Relaxed structures from a DFT study of SiHCl2 adsorbed on Si-terminated PtSi(011) (axes b < a < c) precovered with 3.8 CH2CHCH2 per nm²

They can include metastable forms and reference structures, such as a clean host or a free molecule. Learned potentials proposed many of the starting structures, and made any amorphous part.

A slab (C18Cl2H31Pt48Si49), relaxed in rev-vdW-DF2 with the first 48 atoms held:
148
Lattice="13.2958 0 0 -5.9615 11.8844 0 0 0 25" pbc="T T F"
Si 6.135 1.099 6
Si 12.101 1.52 6
Si 1.321 4.07 6
Si 7.286 4.491 6
Si -3.494 7.041 6
Si 2.472 7.462 6
Si 4.988 10.012 6
Si -2.342 10.433 6
Pt 3.877 0.831 6.859
Pt 8.06 2.352 6.859
Pt -0.938 3.802 6.859
Pt 3.245 5.323 6.859
Pt 7.544 6.773 6.859
Pt -1.569 8.294 6.859
Pt 2.729 9.744 6.859
Pt 6.912 11.265 6.859
Pt 10.164 0.376 7.21
Pt 1.167 1.826 7.21
Pt 5.35 3.347 7.21
Pt 9.648 4.797 7.21
Pt 0.535 6.318 7.21
Pt 4.834 7.768 7.21
Pt -4.279 9.289 7.21
Pt 0.019 10.739 7.21
Si 7.906 0.108 8.069
Si 10.422 2.658 8.069
Si 3.091 3.079 8.069
Si 5.607 5.629 8.069
Si -1.723 6.051 8.069
Si 0.793 8.601 8.069
Si 6.758 9.022 8.069
Si -4.021 11.572 8.069
Si 4.608 0.151 9.099
Si 7.124 2.701 9.099
Si -0.206 3.122 9.099
Si 2.31 5.672 9.099
Si 8.275 6.093 9.099
Si -2.505 8.643 9.099
Si 3.461 9.065 9.099
Si 5.977 11.615 9.099
Pt 0.567 0.984 9.958
Pt 4.866 2.433 9.958
Pt 9.049 3.955 9.958
Pt 0.051 5.405 9.958
Pt 4.234 6.926 9.958
Pt 8.533 8.376 9.958
Pt -0.58 9.897 9.958
Pt 3.719 11.347 9.958
Pt 6.364 4.925 10.249
Pt 5.789 9.378 10.246
Pt 6.938 0.469 10.268
Pt 11.181 1.956 10.265
Pt 2.119 3.441 10.274
Pt -2.688 6.41 10.259
Pt 1.553 7.899 10.262
Pt -3.267 10.877 10.258
Si 2.844 1.3 11.083
Si 8.937 1.642 11.085
Si -1.958 4.263 11.08
Si 4.119 4.614 11.078
Si 6.532 7.226 11.088
Si -0.688 7.582 11.075
Si 1.705 10.208 11.091
Si 7.772 10.568 11.089
Si -0.438 1.173 12.307
Si 5.513 1.633 12.281
Si 8.046 4.171 12.296
Si 0.693 4.574 12.303
Si 3.204 7.109 12.301
Si 9.2 7.553 12.273
Si -1.569 10.091 12.291
Si 4.345 10.534 12.3
Pt 10.504 0.969 13.048
Pt 5.705 3.951 13.025
Pt 10.039 5.362 13.026
Pt 0.878 6.889 13.046
Pt 5.192 8.306 12.976
Pt -3.915 9.87 13.007
Pt 1.54 2.364 13.099
Pt 0.377 11.311 13.066
Pt 3.588 0.398 13.153
Pt 7.808 1.886 13.165
Pt -1.249 3.355 13.162
Pt 2.997 4.816 13.166
Pt 7.254 6.356 13.201
Pt -1.796 7.803 13.161
Pt 2.4 9.297 13.181
Pt 6.64 10.762 13.208
Si 1.33 0.112 14.102
Si 3.829 2.698 14.121
Si 9.757 3.135 14.115
Si -1.011 5.652 14.13
Si 4.954 6.08 14.102
Si 7.503 8.645 14.078
Si 0.135 9.059 14.142
Si 2.637 11.613 14.086
C 6.872 10.63 15.533
H 5.831 10.79 15.827
C -5.488 11.788 15.799
H 5.418 2.139 15.867
C 4.366 2.469 15.942
H 0.781 3.76 15.891
H 2.518 6.819 15.876
C 7.393 9.243 15.877
H -0.084 0.838 15.982
C 9.42 3.457 15.976
C -0.612 5.471 16.002
C 4.675 6.367 15.972
C -0.135 9.157 16.033
H 7.281 3.952 16.131
H 5.059 7.391 16.131
H -2.145 8.229 16.118
H 0.152 6.249 16.177
C 8.285 4.374 16.262
H 3.658 0.442 16.405
H 9.256 2.475 16.446
H 4.344 3.469 16.403
H 10.37 3.856 16.361
C -0.087 4.143 16.442
H 0.482 8.321 16.418
H 8.363 9.251 16.395
H 0.332 10.083 16.402
Si 3.108 11.534 16.389
H 5.334 5.678 16.53
C 3.268 6.279 16.466
H 6.667 8.664 16.465
C -1.537 9.041 16.538
C 8.414 5.657 16.623
H -1.507 5.761 16.58
H -4.786 11.613 16.628
C 3.564 1.488 16.722
H 9.396 6.124 16.741
H 10.271 0.435 16.798
H 7.546 6.287 16.821
Cl 3.421 9.615 17.126
Cl 7.475 0.476 17.458
C -0.579 3.425 17.459
C -2.074 9.848 17.459
C 2.896 5.622 17.569
H -0.134 2.472 17.745
C 2.772 1.794 17.755
H -3.096 9.705 17.816
H 1.858 5.594 17.902
H -1.504 10.666 17.905
H 2.648 2.822 18.099
H -1.43 3.772 18.053
H 3.627 5.092 18.187
H 2.223 1.023 18.299

A slab (C18Cl2H31Pt48Si49), relaxed in rev-vdW-DF2 with the first 48 atoms held:
148
Lattice="13.2958 0 0 -5.9615 11.8844 0 0 0 25" pbc="T T F"
Si 6.135 1.099 6
Si 12.101 1.52 6
Si 1.321 4.07 6
Si 7.286 4.491 6
Si -3.494 7.041 6
Si 2.472 7.462 6
Si 4.988 10.012 6
Si -2.342 10.433 6
Pt 3.877 0.831 6.859
Pt 8.06 2.352 6.859
Pt -0.938 3.802 6.859
Pt 3.245 5.323 6.859
Pt 7.544 6.773 6.859
Pt -1.569 8.294 6.859
Pt 2.729 9.744 6.859
Pt 6.912 11.265 6.859
Pt 10.164 0.376 7.21
Pt 1.167 1.826 7.21
Pt 5.35 3.347 7.21
Pt 9.648 4.797 7.21
Pt 0.535 6.318 7.21
Pt 4.834 7.768 7.21
Pt -4.279 9.289 7.21
Pt 0.019 10.739 7.21
Si 7.906 0.108 8.069
Si 10.422 2.658 8.069
Si 3.091 3.079 8.069
Si 5.607 5.629 8.069
Si -1.723 6.051 8.069
Si 0.793 8.601 8.069
Si 6.758 9.022 8.069
Si -4.021 11.572 8.069
Si 4.608 0.151 9.099
Si 7.124 2.701 9.099
Si -0.206 3.122 9.099
Si 2.31 5.672 9.099
Si 8.275 6.093 9.099
Si -2.505 8.643 9.099
Si 3.461 9.065 9.099
Si 5.977 11.615 9.099
Pt 0.567 0.984 9.958
Pt 4.866 2.433 9.958
Pt 9.049 3.955 9.958
Pt 0.051 5.405 9.958
Pt 4.234 6.926 9.958
Pt 8.533 8.376 9.958
Pt -0.58 9.897 9.958
Pt 3.719 11.347 9.958
Pt 6.365 4.925 10.249
Pt 5.79 9.378 10.246
Pt 6.938 0.469 10.268
Pt 11.181 1.956 10.265
Pt 2.119 3.441 10.274
Pt -2.688 6.41 10.259
Pt 1.553 7.899 10.262
Pt -3.267 10.877 10.258
Si 2.844 1.3 11.083
Si 8.937 1.642 11.085
Si -1.958 4.263 11.08
Si 4.119 4.615 11.078
Si 6.532 7.226 11.088
Si -0.688 7.582 11.075
Si 1.705 10.208 11.091
Si 7.772 10.568 11.089
Si -0.438 1.173 12.307
Si 5.514 1.633 12.28
Si 8.047 4.171 12.296
Si 0.693 4.574 12.303
Si 3.204 7.109 12.301
Si 9.2 7.553 12.273
Si -1.569 10.091 12.291
Si 4.345 10.534 12.3
Pt 10.504 0.969 13.048
Pt 5.705 3.951 13.025
Pt 10.039 5.362 13.026
Pt 0.878 6.889 13.047
Pt 5.192 8.306 12.975
Pt -3.915 9.87 13.007
Pt 1.541 2.364 13.099
Pt 0.377 11.312 13.066
Pt 3.588 0.398 13.153
Pt 7.808 1.886 13.165
Pt -1.249 3.356 13.162
Pt 2.997 4.816 13.166
Pt 7.254 6.356 13.202
Pt -1.796 7.803 13.161
Pt 2.4 9.298 13.181
Pt 6.64 10.762 13.208
Si 1.33 0.112 14.102
Si 3.83 2.698 14.121
Si 9.758 3.135 14.115
Si -1.011 5.653 14.13
Si 4.954 6.08 14.102
Si 7.503 8.645 14.078
Si 0.134 9.06 14.142
Si 2.637 11.614 14.086
C 6.87 10.631 15.533
H 5.83 10.791 15.826
C -5.489 11.789 15.798
H 5.425 2.145 15.861
C 4.37 2.468 15.94
H 0.81 3.789 15.885
H 2.514 6.802 15.881
C 7.391 9.244 15.877
H -0.085 0.839 15.979
C 9.424 3.454 15.977
C -0.616 5.471 16.002
C 4.676 6.369 15.973
C -0.137 9.161 16.033
H 7.286 3.951 16.14
H 5.051 7.396 16.128
H -2.135 8.208 16.119
H 0.131 6.264 16.186
C 8.291 4.373 16.265
H 3.669 0.435 16.392
H 9.258 2.472 16.446
H 4.344 3.466 16.406
H 10.375 3.851 16.363
C -0.067 4.151 16.435
H 0.492 8.336 16.422
H 8.361 9.252 16.396
H 0.317 10.096 16.398
Si 3.107 11.532 16.39
H 5.342 5.687 16.53
C 3.271 6.27 16.471
H 6.664 8.665 16.464
C -1.538 9.029 16.537
H -1.519 5.739 16.578
C 8.421 5.658 16.62
H -4.788 11.615 16.629
C 3.578 1.479 16.72
H 9.404 6.126 16.732
H 10.273 0.429 16.8
H 7.554 6.289 16.818
Cl 3.415 9.612 17.126
C -0.548 3.417 17.445
Cl 7.475 0.477 17.458
C -2.085 9.83 17.457
C 2.908 5.613 17.577
H -0.084 2.47 17.727
C 2.797 1.773 17.765
H -3.105 9.673 17.814
H 1.871 5.578 17.913
H -1.526 10.656 17.902
H -1.407 3.742 18.039
H 2.677 2.799 18.121
H 3.645 5.092 18.195
H 2.256 0.996 18.308

A slab (C18Cl2H31Pt48Si49), relaxed in rev-vdW-DF2 with the first 48 atoms held:
148
Lattice="13.2958 0 0 -5.9615 11.8844 0 0 0 25" pbc="T T F"
Si 6.135 1.099 6
Si 12.101 1.52 6
Si 1.321 4.07 6
Si 7.286 4.491 6
Si -3.494 7.041 6
Si 2.472 7.462 6
Si 4.988 10.012 6
Si -2.342 10.433 6
Pt 3.877 0.831 6.859
Pt 8.06 2.352 6.859
Pt -0.938 3.802 6.859
Pt 3.245 5.323 6.859
Pt 7.544 6.773 6.859
Pt -1.569 8.294 6.859
Pt 2.729 9.744 6.859
Pt 6.912 11.265 6.859
Pt 10.164 0.376 7.21
Pt 1.167 1.826 7.21
Pt 5.35 3.347 7.21
Pt 9.648 4.797 7.21
Pt 0.535 6.318 7.21
Pt 4.834 7.768 7.21
Pt -4.279 9.289 7.21
Pt 0.019 10.739 7.21
Si 7.906 0.108 8.069
Si 10.422 2.658 8.069
Si 3.091 3.079 8.069
Si 5.607 5.629 8.069
Si -1.723 6.051 8.069
Si 0.793 8.601 8.069
Si 6.758 9.022 8.069
Si -4.021 11.572 8.069
Si 4.608 0.151 9.099
Si 7.124 2.701 9.099
Si -0.206 3.122 9.099
Si 2.31 5.672 9.099
Si 8.275 6.093 9.099
Si -2.505 8.643 9.099
Si 3.461 9.065 9.099
Si 5.977 11.615 9.099
Pt 0.567 0.984 9.958
Pt 4.866 2.433 9.958
Pt 9.049 3.955 9.958
Pt 0.051 5.405 9.958
Pt 4.234 6.926 9.958
Pt 8.533 8.376 9.958
Pt -0.58 9.897 9.958
Pt 3.719 11.347 9.958
Pt 6.364 4.925 10.249
Pt 5.787 9.382 10.244
Pt 6.939 0.467 10.27
Pt 11.181 1.957 10.273
Pt 2.118 3.441 10.275
Pt -2.687 6.408 10.257
Pt 1.554 7.899 10.265
Pt -3.265 10.878 10.255
Si 2.842 1.3 11.082
Si 8.939 1.639 11.089
Si -1.957 4.262 11.086
Si 4.117 4.615 11.077
Si 6.529 7.229 11.076
Si -0.686 7.581 11.073
Si 1.706 10.208 11.098
Si 7.773 10.57 11.085
Si -0.443 1.176 12.312
Si 5.517 1.628 12.278
Si 8.048 4.164 12.291
Si 0.689 4.573 12.308
Si 3.199 7.11 12.303
Si 9.2 7.55 12.266
Si -1.563 10.092 12.289
Si 4.343 10.538 12.303
Pt 5.705 3.947 13.02
Pt 10.035 5.363 13.026
Pt 5.189 8.305 12.97
Pt -3.912 9.867 12.997
Pt 3.589 0.395 13.148
Pt 10.502 0.968 13.07
Pt 1.538 2.361 13.103
Pt 0.876 6.89 13.054
Pt 0.383 11.311 13.076
Pt 7.809 1.88 13.168
Pt -1.257 3.36 13.175
Pt 2.996 4.814 13.166
Pt 7.249 6.351 13.181
Pt -1.798 7.803 13.156
Pt 2.402 9.302 13.189
Pt 6.643 10.757 13.201
Si 1.33 0.104 14.098
Si 3.833 2.695 14.118
Si 9.747 3.147 14.13
Si -1.016 5.656 14.133
Si 4.956 6.077 14.097
Si 7.507 8.634 14.063
Si 0.128 9.061 14.141
Si 2.655 11.617 14.113
C 6.892 10.599 15.53
H 5.431 2.106 15.843
H 7.301 4.409 15.788
H 5.851 10.762 15.812
C -5.471 11.757 15.798
C 4.383 2.447 15.934
H 0.803 3.814 15.904
H 2.497 6.622 15.885
C 7.408 9.212 15.865
H -0.071 0.798 16.002
C 9.274 3.463 15.965
C -0.644 5.481 16.008
C 4.688 6.365 15.968
C -0.178 9.178 16.031
H 4.988 7.419 16.102
H -2.152 8.172 16.102
C 8.307 4.57 16.194
H 0.082 6.288 16.212
H 8.845 2.514 16.322
H 3.643 0.426 16.374
H 4.38 3.442 16.406
C -0.083 4.167 16.446
H 0.472 8.381 16.442
H 6.679 8.63 16.448
H 8.381 9.21 16.377
H 0.239 10.133 16.39
H 10.22 3.624 16.506
H 5.41 5.745 16.527
C 3.299 6.172 16.484
C -1.579 9.008 16.523
Si 2.922 11.387 16.456
H -1.567 5.726 16.561
H -4.758 11.572 16.616
C 3.571 1.469 16.708
C 8.572 5.714 16.837
H 7.806 6.479 16.975
Cl 3.267 9.421 17.039
H 1.706 11.833 17.203
Cl 10.458 0.59 17.28
H 9.559 5.926 17.257
C -2.152 9.79 17.444
C -0.566 3.43 17.452
C 2.994 5.524 17.613
C 2.786 1.773 17.747
H -0.097 2.487 17.738
H -3.167 9.604 17.798
H -1.618 10.63 17.895
H -1.434 3.747 18.037
H 1.963 5.421 17.954
H 2.682 2.799 18.106
H 3.771 5.081 18.241
H 2.224 1.004 18.28

A slab (C18Cl2H31Pt48Si49), relaxed in rev-vdW-DF2 with the first 48 atoms held:
148
Lattice="13.2958 0 0 -5.9615 11.8844 0 0 0 25" pbc="T T F"
Si 6.135 1.099 6
Si 12.101 1.52 6
Si 1.321 4.07 6
Si 7.286 4.491 6
Si -3.494 7.041 6
Si 2.472 7.462 6
Si 4.988 10.012 6
Si -2.342 10.433 6
Pt 3.877 0.831 6.859
Pt 8.06 2.352 6.859
Pt -0.938 3.802 6.859
Pt 3.245 5.323 6.859
Pt 7.544 6.773 6.859
Pt -1.569 8.294 6.859
Pt 2.729 9.744 6.859
Pt 6.912 11.265 6.859
Pt 10.164 0.376 7.21
Pt 1.167 1.826 7.21
Pt 5.35 3.347 7.21
Pt 9.648 4.797 7.21
Pt 0.535 6.318 7.21
Pt 4.834 7.768 7.21
Pt -4.279 9.289 7.21
Pt 0.019 10.739 7.21
Si 7.906 0.108 8.069
Si 10.422 2.658 8.069
Si 3.091 3.079 8.069
Si 5.607 5.629 8.069
Si -1.723 6.051 8.069
Si 0.793 8.601 8.069
Si 6.758 9.022 8.069
Si -4.021 11.572 8.069
Si 4.608 0.151 9.099
Si 7.124 2.701 9.099
Si -0.206 3.122 9.099
Si 2.31 5.672 9.099
Si 8.275 6.093 9.099
Si -2.505 8.643 9.099
Si 3.461 9.065 9.099
Si 5.977 11.615 9.099
Pt 0.567 0.984 9.958
Pt 4.866 2.433 9.958
Pt 9.049 3.955 9.958
Pt 0.051 5.405 9.958
Pt 4.234 6.926 9.958
Pt 8.533 8.376 9.958
Pt -0.58 9.897 9.958
Pt 3.719 11.347 9.958
Pt -3.257 10.881 10.244
Pt 6.931 0.471 10.26
Pt 11.192 1.963 10.277
Pt 2.113 3.442 10.288
Pt 6.361 4.934 10.252
Pt -2.671 6.388 10.271
Pt 1.552 7.903 10.266
Pt 5.789 9.377 10.258
Si 7.771 10.581 11.049
Si 2.83 1.305 11.085
Si 8.937 1.653 11.064
Si 4.119 4.613 11.08
Si 6.518 7.237 11.099
Si -0.701 7.588 11.083
Si 1.702 10.215 11.068
Si -1.899 4.23 11.205
Si -0.484 1.24 12.332
Si 5.503 1.632 12.281
Si 8.02 4.176 12.272
Si 0.692 4.55 12.332
Si 3.234 7.116 12.293
Si 9.171 7.515 12.257
Si -1.563 10.101 12.271
Si 4.343 10.561 12.284
Pt -3.935 9.851 12.91
Pt 10.486 1.014 13.041
Pt 5.694 3.952 13.024
Pt 10.033 5.326 12.988
Pt 0.888 6.887 13.036
Pt 3.572 0.393 13.137
Pt 7.793 1.876 13.13
Pt 1.507 2.34 13.137
Pt 5.191 8.343 13.052
Pt 2.431 9.313 13.142
Pt 6.63 10.809 13.116
Pt 0.398 11.308 13.06
Pt 3.006 4.82 13.173
Pt 7.232 6.351 13.202
Pt -1.845 7.825 13.189
Pt -1.204 3.421 13.624
Si 1.318 -0.001 14.096
Si 3.829 2.689 14.131
Si 9.687 3.17 14.143
Si 4.951 6.098 14.127
Si 7.476 8.688 14.054
Si 0.186 9.062 14.065
Si 2.654 11.631 14.105
Si -0.981 5.785 14.198
C -1.672 7.889 15.508
H 7.73 5.071 15.734
H -2.711 8.124 15.755
C -0.678 8.998 15.764
H 5.353 0.509 15.883
H 8.162 2.56 15.945
Si -0.816 3.176 15.944
C 8.999 3.282 15.943
C -1.236 6.506 15.938
H -1.177 9.971 15.898
C 3.092 11.31 15.941
C 4.408 2.492 15.956
H 5.37 3.038 15.976
C 4.635 6.217 16.014
C 7.764 8.945 16.022
H 3.452 10.264 15.955
C -4.663 11.329 16.033
H 2.446 6.454 16.05
H 9.9 0.078 16.201
C 7.58 10.362 16.161
H -3.649 10.952 16.21
H 8.758 8.559 16.277
H 6.557 10.734 16.252
C 4.618 1.1 16.443
C 8.507 4.624 16.369
H 4.632 5.168 16.358
H -2.071 5.971 16.413
C 3.376 6.903 16.421
H 5.517 6.703 16.466
H 6.959 8.343 16.466
H 1.114 0.384 16.57
H 9.75 2.893 16.648
H 3.693 3.031 16.597
H -0.36 6.489 16.605
H -0.011 8.803 16.622
Cl 1.107 3.635 16.669
H 1.057 10.897 16.689
H -1.642 4.044 16.821
Cl 12.031 1.334 16.879
C 1.95 11.502 16.878
C 3.318 8 17.183
C 8.927 5.294 17.448
C 4.014 0.565 17.51
H 2.367 8.457 17.46
H 4.222 8.475 17.577
H 8.503 6.265 17.714
H -1.725 11.432 17.841
C 7.9 0.475 17.906
H 3.286 1.128 18.099
H 8.769 1.093 18.141
H 9.694 4.891 18.115
H 7.022 0.584 18.544

A slab (C18Cl2H31Pt48Si49), relaxed in rev-vdW-DF2 with the first 48 atoms held:
148
Lattice="13.2958 0 0 -5.9615 11.8844 0 0 0 25" pbc="T T F"
Si 6.135 1.099 6
Si 12.101 1.52 6
Si 1.321 4.07 6
Si 7.286 4.491 6
Si -3.494 7.041 6
Si 2.472 7.462 6
Si 4.988 10.012 6
Si -2.342 10.433 6
Pt 3.877 0.831 6.859
Pt 8.06 2.352 6.859
Pt -0.938 3.802 6.859
Pt 3.245 5.323 6.859
Pt 7.544 6.773 6.859
Pt -1.569 8.294 6.859
Pt 2.729 9.744 6.859
Pt 6.912 11.265 6.859
Pt 10.164 0.376 7.21
Pt 1.167 1.826 7.21
Pt 5.35 3.347 7.21
Pt 9.648 4.797 7.21
Pt 0.535 6.318 7.21
Pt 4.834 7.768 7.21
Pt -4.279 9.289 7.21
Pt 0.019 10.739 7.21
Si 7.906 0.108 8.069
Si 10.422 2.658 8.069
Si 3.091 3.079 8.069
Si 5.607 5.629 8.069
Si -1.723 6.051 8.069
Si 0.793 8.601 8.069
Si 6.758 9.022 8.069
Si -4.021 11.572 8.069
Si 4.608 0.151 9.099
Si 7.124 2.701 9.099
Si -0.206 3.122 9.099
Si 2.31 5.672 9.099
Si 8.275 6.093 9.099
Si -2.505 8.643 9.099
Si 3.461 9.065 9.099
Si 5.977 11.615 9.099
Pt 0.567 0.984 9.958
Pt 4.866 2.433 9.958
Pt 9.049 3.955 9.958
Pt 0.051 5.405 9.958
Pt 4.234 6.926 9.958
Pt 8.533 8.376 9.958
Pt -0.58 9.897 9.958
Pt 3.719 11.347 9.958
Pt 6.364 4.925 10.248
Pt 5.787 9.382 10.244
Pt 6.939 0.467 10.271
Pt 11.181 1.957 10.272
Pt 2.118 3.441 10.276
Pt -2.687 6.408 10.257
Pt 1.554 7.899 10.265
Pt -3.265 10.877 10.254
Si 2.842 1.3 11.082
Si 8.94 1.639 11.089
Si -1.957 4.262 11.086
Si 4.117 4.615 11.077
Si 6.529 7.229 11.076
Si -0.686 7.581 11.073
Si 1.707 10.208 11.098
Si 7.773 10.57 11.085
Si -0.442 1.175 12.312
Si 5.518 1.628 12.278
Si 8.049 4.163 12.291
Si 0.69 4.572 12.308
Si 3.2 7.109 12.303
Si 9.2 7.55 12.266
Si -1.562 10.092 12.289
Si 4.344 10.538 12.303
Pt 5.706 3.947 13.019
Pt 10.037 5.363 13.026
Pt 5.19 8.304 12.971
Pt -3.911 9.866 12.997
Pt 3.59 0.394 13.147
Pt 10.503 0.967 13.07
Pt 1.54 2.361 13.103
Pt 0.877 6.889 13.054
Pt 0.384 11.31 13.076
Pt 7.81 1.879 13.168
Pt -1.255 3.359 13.174
Pt 2.997 4.813 13.167
Pt 7.249 6.351 13.181
Pt -1.797 7.802 13.156
Pt 2.402 9.301 13.189
Pt 6.644 10.756 13.201
Si 1.331 0.103 14.097
Si 3.834 2.693 14.118
Si 9.748 3.147 14.13
Si -1.015 5.655 14.133
Si 4.957 6.076 14.097
Si 7.508 8.633 14.063
Si 0.128 9.06 14.142
Si 2.656 11.616 14.113
C 6.894 10.599 15.531
H 5.445 2.111 15.831
H 7.298 4.393 15.794
H 5.853 10.763 15.813
C -5.468 11.756 15.798
C 4.394 2.441 15.931
H 0.826 3.827 15.896
H 2.5 6.605 15.897
C 7.41 9.211 15.865
H -0.068 0.798 16.002
C 9.279 3.464 15.966
C -0.642 5.476 16.007
C 4.693 6.362 15.969
C -0.178 9.175 16.031
H 4.986 7.419 16.103
H -2.143 8.152 16.1
C 8.305 4.565 16.193
H 0.076 6.29 16.217
H 8.859 2.514 16.328
H 3.675 0.411 16.363
H 4.384 3.434 16.407
C -0.065 4.166 16.438
H 0.479 8.384 16.442
H 6.681 8.63 16.448
H 8.383 9.209 16.376
H 0.231 10.133 16.391
H 10.226 3.634 16.503
H 5.422 5.746 16.525
C 3.307 6.159 16.491
C -1.577 8.992 16.524
Si 2.923 11.382 16.455
H -1.567 5.707 16.562
H -4.754 11.571 16.616
C 3.598 1.451 16.704
C 8.565 5.716 16.826
H 7.794 6.476 16.963
Cl 3.269 9.416 17.035
H 9.553 5.939 17.237
H 1.707 11.827 17.203
Cl 10.459 0.585 17.281
C -0.542 3.417 17.439
C -2.157 9.766 17.447
C 3.012 5.506 17.62
H -0.061 2.478 17.72
C 2.821 1.741 17.754
H -3.17 9.569 17.801
H -1.631 10.61 17.901
H -1.414 3.72 18.024
H 1.983 5.395 17.965
H 2.712 2.764 18.121
H 3.796 5.066 18.243
H 2.271 0.964 18.287
